| crystal | space group | system | method | remark | result |
|---|---|---|---|---|---|
| diffusion of the Ti self-interstitial along the (113) twin boundary in C54 TiSi2 | - | axis convention a < b < c (shortest to longest) | r2SCAN | not checked against measurements; a path might leave an antisite behind; may depend on the cell's width | migration barrier (along [1-10]) 1.81 eV; migration barrier (in the plane, perpendicular to [1-10]) 2.71 eV; migration barrier in the easiest direction minus the bulk's 0.73 eV; migration barrier in the easiest direction minus the bulk's, plus the segregation energy -2.42 eV |
| wurtzite aluminum nitride | P6_3mc | interstitial H (H_i) diffusion, path: the lowest for long-range travel along one line, charge -1 | HSE06 | not checked against measurements | migration barrier 1.81 eV; migration volume (positive if pressure raises the barrier) 0.3 Å³; slope of the migration barrier with tensile biaxial strain in the (001) plane -199 meV/%; slope of the migration barrier with tensile strain under uniaxial stress along [100] -71 meV/% |
| diffusion of the Al interstitial or interstitialcy along the Σ7 (321)[-111] symmetric tilt grain boundary in diamond-cubic Si | - | charge state q = +1 | DD-PBE0 | not checked against measurements; no finite-size charge correction | migration barrier (along [-111]) 0.72 eV; migration barrier (along [1-45]) 0.72 eV |
| diffusion of the Al vacancy along the Σ9 (221)[1-10] symmetric tilt grain boundary in CsCl-type RuAl | - | - | r2SCAN | not checked against measurements | migration barrier (along [1-10]) 1.62 eV; migration barrier (along [11-4]) 2.38 eV |
| cubic diamond (carbon) | - | interstitial Mn (Mn_i) diffusion, path: the lowest for long-range travel, charge 0 | HSE06 | a change of spin could lower the barrier | migration barrier 1.37 eV |
| beta-Ga2O3 | C2/m | Pt migration by the interstitial mechanism, path: the lowest for long-range travel along one line, charge 0 | PBEsol | not checked against measurements | migration barrier 0.87 eV; migration volume (positive if pressure raises the barrier) 2.2 Å³; slope of the migration barrier with tensile biaxial strain in the (001) plane -26 meV/%; slope of the migration barrier with tensile strain under uniaxial stress along [100] -7 meV/% |
| the Mo vacancy on Mo/Si-terminated A15 Mo3Si(100) | - | ideal cut, lowest-energy termination | r2SCAN | this method missed its lab check on pure metals' adatoms | migration barrier (along the faster of two perpendicular surface axes) 1.58 eV; activation energy of diffusion, formation plus migration (along the faster of two perpendicular surface axes, stoichiometric crystal at 300 °C) 2.43 eV; migration barrier (along the slower of two perpendicular surface axes) 2.97 eV; activation energy of diffusion, formation plus migration (along the slower of two perpendicular surface axes, stoichiometric crystal at 300 °C) 3.83 eV |
| nickel monoaluminide | Pm-3m | W diffusion by exchange with a vacancy, occupying the Al lattice site, associated with a missing Al atom | RPBE on r²SCAN geometries | not checked against measurements; activation energies built on it missed their lab check | migration barrier (in all three dimensions) 2.44 eV; top of the highest hop in which the guest moves (above the lowest guest-vacancy pair) 2.44 eV |
| diffusion of the interstitial H along the Σ3 (112)[1-10] symmetric tilt grain boundary in CsCl-type RhAl | - | - | r2SCAN | not checked against measurements | migration barrier (along [1-10]) 0.87 eV; migration barrier (along [11-1]) 0.91 eV; migration barrier in the easiest direction minus the bulk's 0.53 eV; migration barrier in the easiest direction minus the bulk's, plus the segregation energy -0.49 eV |
| diffusion of the Al self-interstitial in bulk CoAl | - | - | PBEsol | the same calculation in r2SCAN missed its lab check; the defect's lowest form includes an antisite, and might come apart; a path might leave an antisite behind; not relaxed in its magnetic state | migration barrier 0.70 eV |
| diffusion of the Al self-interstitial along the metastable form of the Σ5 (310)[001] symmetric tilt grain boundary in θ-CuAl2 | - | - | RPBE | not checked against measurements; metastable, as the host can rebuild around the defect; the defect's lowest form includes an antisite, and might come apart; a path might leave an antisite behind; may depend on the cell's width | migration barrier (along [1-30]) 0.67 eV; migration barrier in the easiest direction minus the bulk's -0.22 eV; migration barrier in the easiest direction minus the bulk's, plus the segregation energy -1.37 eV |
| pentatitanium trisilicide | P6_3/mcm | Ti_Si–V_Si defect complex | r2SCAN | this method missed its lab check on diffusion in compounds; uses lower magnetic states in which it wasn't relaxed | migration barrier (along c) 2.32 eV; activation energy of diffusion, formation plus migration (along c, stoichiometric crystal at 300 °C) 5.77 eV; migration barrier counted from the lowest metastable state on its path (along c) 2.26 eV |